DFT results

[GGA-PBE] rhombohedral Cd2Hg2SeTe3(11-20) (space group R3m, rhombohedral), thickness t = 4.6 Å: calculated minimum direct band gap = 1.482 eV
[HSE06+D3(BJ)] SnGeSb4Te8 (space group Cm), sheet, 1 layer: calculated minimum direct band gap = 0.551 eV
[r²SCAN] orthorhombic AlGa2As3(010) (space group Cmc21, orthorhombic), thickness t = 10.4 Å: calculated minimum direct band gap = 1.630 eV
[GGA-PBE] monoclinic Li3Ga2AlO6(010) (space group C2/m, monoclinic), thickness t = 13.0 Å: calculated minimum direct band gap = 2.787 eV
[HSE] Si2N2O (space group Cmc21), (010) surface, 5.5 Å film: calculated minimum direct band gap = 4.134 eV
[HSE06@PBE] cubic NaLiSiH6 (space group F-43m, cubic): calculated minimum direct band gap = 3.061 eV
[GGA-PBE] MgZnSe2 (space group R3m), (11-20) surface, 4.1 Å film: calculated minimum direct band gap = 2.727 eV
[HSE06@PBE] β-Y2Si2O7 (space group C2/m), (110) surface, 10.8 Å film: calculated minimum direct band gap = 5.860 eV